Simulation summary

Crystal & Space group & Theory & Result \\
\hline
Y6C2PS3 & C2/m & r2SCAN meta-GGA & elastic constant (C11) 204 GPa; elastic constant (C12) 51.2 GPa; elastic constant (C13) 57.4 GPa; elastic constant (C22) 204 GPa; elastic constant (C23) 56.8 GPa; elastic constant (C33) 186 GPa \\
Na2SnGe2O6(OH)2 & P-1 & r2SCAN meta-GGA & elastic constant (C45) 0.6 GPa; elastic constant (C46) -0.5 GPa; elastic constant (C56) -2.9 GPa \\
Ni₅(PO₄)₂(P₂O₇)₂ & P2₁/c & r2SCAN+U & elastic constant (C44) 44.1 GPa; elastic constant (C55) 34.5 GPa; elastic constant (C66) 43.9 GPa; elastic constant (C15) 1.6 GPa; elastic constant (C25) 0.3 GPa; elastic constant (C35) -10.1 GPa \\
Y2Cl3 & C2/m & r2SCAN+rVV10 & elastic constant (C46) 6.7 GPa \\
TbNi₂Ge₂ & I4/mmm & r2SCAN meta-GGA & elastic constant (C11) 220 GPa; elastic constant (C12) 68.1 GPa; elastic constant (C13) 100 GPa; elastic constant (C33) 199 GPa; elastic constant (C44) 58.4 GPa; elastic constant (C66) 42.2 GPa \\
Cu₁₃Si₂ & P-1 & r2SCAN meta-GGA & elastic constant (C24) -3.6 GPa; elastic constant (C25) -3.4 GPa; elastic constant (C26) -2.2 GPa; elastic constant (C34) -0.5 GPa; elastic constant (C35) -4.1 GPa; elastic constant (C36) 27.5 GPa \\
CaMoF₅ & C2/c & r2SCAN+U & elastic constant (C11) 171 GPa; elastic constant (C12) 14.8 GPa; elastic constant (C13) 56.2 GPa; elastic constant (C22) 146 GPa; elastic constant (C23) 51.4 GPa; elastic constant (C33) 111 GPa \\
Fe₃(PO₄)₂·8H₂O & C2/m & r2SCAN+U+rVV10 & elastic constant (C46) -0.7 GPa \\